At the DD-PBE0 on HSE06 geometries level, Sr on Hf's site next to a vacancy of O in monoclinic HfO2 in P21/c (charge -1, spin 1/2, on the O site with 3 Hf at a mean 2.08 Å, about C1 symmetry, nucleus: O with 3 Hf at 2.05 to 2.16 Å, 3.72 Å from the atom with the most spin) shows an isotropic ¹⁷O hyperfine coupling a of -9.91 MHz, an axial ¹⁷O hyperfine coupling b (A∥ = a + 2b) of -1.59 MHz, a quadrupole coupling eQVzz/h of ¹⁷O of 1.51 MHz and a net spin on the atom (in its Voronoi cell) of 0.041 electrons.